Compound, Symmetry, System, Theory, Remark, Slab thickness between the outermost nuclei [angstrom], Shortest interatomic distance [angstrom]
NiH, Fm-3m, "(110) surface, 11.7 Å film", DFT-r2SCAN, -, 10.28, 1.705
(010) monoclinic NaOH surface, -, 10.1 Å thick film, DFT-r2SCAN, -, 9.390, 0.961
(100) AlNbO₄ surface, Cmmm, 9.5 Å thick film, DFT (LDA), -, 8.797, 1.742
(010) α-CaH₂ surface, -, 8.8 Å thick film, DFT-r2SCAN, -, 7.888, 2.138
(010) Sn₂Ge₃SeTe₄ surface, Cm, 8.5 Å thick film, DFT-PBEsol, "doubtful: the k-mesh, or the interpolation on it, may be too coarse", 6.732, 2.510
BaHCl, P4/nmm, "(100) surface, 11.1 Å film", DFT-PBE, -, 8.972, 2.540
epsilon-TiH2, I4/mmm, "(101) surface, 10.2 Å film", DFT-PBE, -, 9.329, 1.881
fluorite-type LuH2, Fm-3m, "(111) surface, 8.7 Å film", DFT-PBE, -, 7.503, 2.083